When rhombohedral BaTiO3 in R3m (-0.8% uniaxial strain along [1-100]) is calculated with rigid-ion Morse (force field) (remark: doubtful), the strain energy Es is 0.668 meV per atom and the axial stress under uniaxial loading (tensile positive) is -2.027 GPa.